With rev-vdW-DF2, we obtain for OBO adsorbed on Ru(0001) (remark: this method missed its lab check) a ΔE_form with H2O, BH3 and H2 gases as the energy reference of -2.87 eV. With HISS, we obtain for Cl on O's site in amorphous In-Ga-Zn oxide (In:Ga:Zn = 4:1:1) (at an O site originally bonded to Zn at 2.02 Å, In at 2.16 Å, In at 2.16 Å, In at 2.39 Å, Fermi level at the conduction band minimum, against ½Cl2 and ½O2) (remark: a learned potential made the glass; not checked against measurements; one site in one model) an E_form, charge state +1 of 1.37 eV and an E_form, charge state -1 of 2.79 eV. With optB88-vdW//rev-vdW-DF2, we obtain for RhF2 adsorbed on Al/Rh-terminated RhAl(110) (remark: the same calculation in rev-vdW-DF2 missed its lab check) a formation energy with Rh(s), HF(g) and H2(g) as reference states of -0.55 eV. With r²SCAN+rVV10//rev-vdW-DF2, we obtain for IrCp adsorbed on Ir(111) (remark: the same calculation in rev-vdW-DF2 missed its lab check) a formation energy with Ir(s), CH4(g) and H2(g) as reference states of 5.41 eV. With rev-vdW-DF2, we obtain for NiCp adsorbed on Ni(111) (remark: this method missed its lab check) a formation energy with Ni(s), CH4(g) and H2(g) as reference states of 5.19 eV. Calculations on SiCl(CH3)2 adsorbed on Co(0001) with r²SCAN+rVV10//rev-vdW-DF2 (remark: the same calculation in rev-vdW-DF2 missed its lab check; some starts fell apart, so it may be short-lived) yield an energy of formation from CH4(g), SiH4(g), HCl(g) and H2(g) of -1.72 eV. With r²SCAN+rVV10//rev-vdW-DF2, we obtain for Hf(MeCp)(NH3) adsorbed on Hf/N-terminated HfN(100) (remark: the same calculation in rev-vdW-DF2 missed its lab check; the program warned about an electronic state) a formation energy ΔEf with respect to solid hafnium and gaseous CH4, NH3 and H2 of 5.39 eV. With r2SCAN, we obtain for an interstitial H2 molecule in amorphous In-Ga oxide (In:Ga = 2:1) (mean over sites beside voids, Fermi level at the conduction band minimum, against H2 gas) (remark: a learned potential made the glass; not checked against measurements) an E_form (molecular H2, charge 0) of 0.27 eV. Calculations on CH3NH(ads) on Al3Ti(110) with Al termination with rev-vdW-DF2 (remark: this method missed its lab check) yield a ΔE_form with CH4, NH3 and H2 gases as the energy reference of -0.16 eV. With RPBE//rev-vdW-DF2, we obtain for PF/Mo(110) (remark: the same calculation in rev-vdW-DF2 missed its lab check; some starts fell apart, so it may be short-lived) a ΔE_form with HF, PH3 and H2 gases as the energy reference of -2.14 eV. With r²SCAN+rVV10//rev-vdW-DF2, we obtain for Rh(cyclo[CH2CH2CHCHCH2CHCHCH])(EtCp) adsorbed on Rh(211) (remark: the same calculation in rev-vdW-DF2 missed its lab check; some starts fell apart, so it may be short-lived; the slab's lower magnetic state isn't used) a formation energy with Rh(s), CH4(g) and H2(g) as reference states of 12.50 eV. With optB88-vdW//rev-vdW-DF2, we obtain for Mo(cyclo[CCHCHCHCH])Cp adsorbed on Mo/N-terminated β-Mo2N(001) (remark: the same calculation in rev-vdW-DF2 missed its lab check) a formation energy with Mo(s), CH4(g) and H2(g) as reference states of 8.88 eV. With RPBE//rev-vdW-DF2, we obtain for CN on Si-terminated hexagonal MoSi2(10-11) (remark: the same calculation in rev-vdW-DF2 missed its lab check; the surface itself rearranges) a ΔE_form with CH4, NH3 and H2 gases as the energy reference of 2.49 eV. With HSE06 (relaxed in HSE06), we obtain for Cl occupying the oxygen site in underdense a-InGaZnO4 (ρ = 5.24 g cm⁻³) (on a fourfold O site with Ga (1.86, 1.90 Å) and Zn (2.03, 2.27 Å) neighbors in the pristine host, Fermi energy at the conduction band edge, with respect to ½Cl2 and ½O2) (remark: a learned potential made the glass; not checked against measurements; one site in one model; the ion has left its site, so it's more like an interstitial near a neutral vacancy; a lower form of another sort isn't counted) an E_form, charge state -1 of 2.49 eV. With r2SCAN, we obtain for V_O near the SiO2/Si(001) interface (depth 5.4 Å from interface 2 into amorphous SiO2, site bonded to 2 Si, EF at VBM(Si), relative to gas-phase O2 molecules) (remark: one site in one model; not checked against measurements) an E_form(q = 0) of 5.04 eV. With RPBE//rev-vdW-DF2, we obtain for Al(C2H5)3I on Al/Sc-terminated Al3Sc(111) (remark: the same calculation in rev-vdW-DF2 missed its lab check) a formation energy ΔEf with respect to solid aluminum and gaseous CH4, HI and H2 of 3.62 eV. Calculations on SiFCH3(ads) on NiSi2(111) with Si termination with optB88-vdW//rev-vdW-DF2 (remark: the same calculation in rev-vdW-DF2 missed its lab check) yield an energy of formation from CH4(g), SiH4(g), HF(g) and H2(g) of -1.23 eV. With HSE06 (relaxed in HSE06), we obtain for F_i defect in amorphous In-Ga-Zn oxide, cation ratio In:Ga:Zn = 1:4:1 (site occupied as fluoride at defect charge -1, F sitting 1.99 and 2.29 Å from two Ga cations and 2.08 Å from one Zn, electron chemical potential at the CBM, ½F2 reference state) (remark: a learned potential made the glass; not checked against measurements; one site in one model) an E_form, charge state -1 of -3.81 eV. With HISS, we obtain for interstitially incorporated H close to where an amorphous HfO2 film meets a single layer of MoS2 (5.4 Å into the amorphous HfO2 from interface 2, bonded to 1 O at charge +1, bonded to 3 Hf at charge -1, Fermi level at the VBM of monolayer MoS2, against H2 molecules) (remark: one site in one model; not checked against measurements) an E_form(q = +1) of -2.78 eV and an E_form(q = -1) of 3.80 eV. Calculations on F interstitial in an amorphous In-Zn mixed oxide (In:Zn = 2:1 by moles of metal) (mean across sites, EF at CBM, reservoir ½F2) with HSE06 (remark: a learned potential made the glass; not checked against measurements) yield an E_form, charge state -1 of -2.80 eV. With optB88-vdW//rev-vdW-DF2, we obtain for CHCO/Pt(111) (remark: the same calculation in rev-vdW-DF2 missed its lab check) a ΔE_form with CH4, H2O and H2 gases as the energy reference of 2.40 eV. Calculations on SiHI adsorption on Ni-terminated δ-Ni2Si(100), axes ordered b < a < c with optB88-vdW//rev-vdW-DF2 (remark: the same calculation in rev-vdW-DF2 missed its lab check) yield a ΔE_form with SiH4, HI and H2 gases as the energy reference of -2.35 eV. With rev-vdW-DF2, we obtain for Al(hfac)(CH3) adsorbed on Cu(111) (hfac: hexafluoroacetylacetonate) (remark: this method missed its lab check) a ΔEf (vs. Al(s), CH4(g), H2O(g), HF(g), H2(g)) of 7.59 eV. With HISS, we obtain for near-interfacial V_O in an amorphous Hf0.5Zr0.5O2/SiO2 bilayer, both layers amorphous (5.6 Å into the amorphous Hf0.5Zr0.5O2 from interface 1, site bonded to 3 Zr, EF at the VBM of amorphous Hf0.5Zr0.5O2, vs. O2 molecules) (remark: one site in one model; not checked against measurements) an E_form(q = +1) of 1.42 eV, an E_form(q = 0) of 6.39 eV and an E_form(q = -2) of 17.21 eV. Calculations on F on O's site in amorphous Ga-Zn oxide (Ga:Zn = 5:1) (at an O site originally bonded to Ga at 1.85 Å, Ga at 1.85 Å, Ga at 1.89 Å, Fermi level at the conduction band minimum, against ½F2 and ½O2) with HISS (remark: a learned potential made the glass; not checked against measurements; one site in one model; the ion has left its site, so it's more like an interstitial near a neutral vacancy) yield an E_form, charge state -1 of 0.06 eV. With RPBE//rev-vdW-DF2, we obtain for SiHBr/W(110) (remark: the same calculation in rev-vdW-DF2 missed its lab check) a ΔE_form with SiH4, HBr and H2 gases as the energy reference of -2.36 eV. Calculations on cyclo[CCHCHCHCH] adsorbed on Al-terminated γ-TiAl(110) with optB88-vdW//rev-vdW-DF2 (remark: the same calculation in rev-vdW-DF2 missed its lab check) yield a ΔE_form (ref. CH4(g) and H2(g)) of 5.81 eV. Calculations on a-Ga2O3:O_i (site relaxing to a peroxide at q = 0, d(O–Ga) = 1.86, 2.16 Å on the first O and 1.90, 2.16 Å on the second, EF = E_CBM, μ_O = ½E(O2)) with r2SCAN (remark: a learned potential made the glass; not checked against measurements, and a related check on crystals missed; a single hole may be bound too weakly; one site in one model) yield an E_form, charge state -1 of 0.11 eV. Calculations on SiHBr adsorbed on Si-terminated Mo3Si(110) with optB88-vdW//rev-vdW-DF2 (remark: the same calculation in rev-vdW-DF2 missed its lab check; some starts fell apart, so it may be short-lived) yield a ΔE_form with SiH4, HBr and H2 gases as the energy reference of -1.76 eV.